Calculated properties

[DFT (PBEsol)] amorphous-phase Ta54Al36C10, liquid-quenched (remark: a learned potential made the glass): volumetric mass density = 11.4 g/cm3
[r2SCAN+rVV10] Be-doped wurtzite ZnO with Be on 8.33% of cation sites, film orientation (0001), +2% biaxial strain, Zn44Be4O48 simulation cell, one quasi-random structure: crystal density = 5.578 g/cm3, effective polar-mode frequency perpendicular to the c-axis = 406 1/cm, effective polar optical phonon frequency parallel to the c axis = 376 1/cm
[r2SCAN+rVV10] tetragonal (P42/nmc) HfO2 with Sr on 3.12% of the cation sites and compensating vacancies on 1.56% of the O sites, clamped to the polar phase's (001) plane at -3% biaxial strain, in its own lowest orientation, one quasi-random Hf31SrO63 cell (remark: the tetragonal cell is distorted, and is tetragonal only on average): crystal density = 10.582 g/cm3, effective polar vibrational mode frequency = 270 1/cm
[r2SCAN+rVV10] (Al, Ta)-codoped t-ZrO2 (P42/nmc) with dopants on 6.25% and 6.25% of cation sites, respectively, Zr28Al2Ta2O64 SQS supercell, one configuration, matched to the polar phase's (001) plane at +2% biaxial strain, own lowest-energy orientation (remark: the tetragonal cell is distorted, and is tetragonal only on average): crystal density = 5.990 g/cm3, effective polar vibrational mode frequency = 271 1/cm
[r2SCAN+rVV10] wurtzite AlN with Mg on 16.7% of the cation sites and Ta on 8.33% of the cation sites, (0001) film at +2% biaxial strain, one quasi-random Al36Mg8Ta4N48 cell: crystal density = 3.941 g/cm3, effective polar-mode frequency perpendicular to the c-axis = 605 1/cm, effective polar optical phonon frequency parallel to the c axis = 537 1/cm
[r2SCAN+rVV10] polar orthorhombic (Pca21) ZrO2 with Ba on 3.12% of the cation sites and compensating vacancies on 1.56% of the O sites, (111) film at +3% biaxial strain, one quasi-random Zr31BaO63 cell: crystal density = 5.830 g/cm3, effective polar vibrational mode frequency = 262 1/cm
[DFT (PBEsol)] TaN in Fm-3m, random vacancies on the N sublattice, 12% of N sites, equivalent to 5.8 per 100 total lattice sites (remark: the perfect host distorts too): crystal density = 15.5 g/cm3, (V − V_perfect)/V_perfect at equal number of lattice sites (uncertainty ≥ 0.5 pp) = -1.4 %
[r2SCAN+rVV10] (Ga, V)-codoped t-ZrO2 (P42/nmc) with dopants on 6.25% and 6.25% of cation sites, respectively, cell and ions relaxed to zero stress, single Zr28Ga2V2O64 SQS cell (remark: the tetragonal cell is distorted, and is tetragonal only on average): crystal density = 5.890 g/cm3, effective polar vibrational mode frequency = 259 1/cm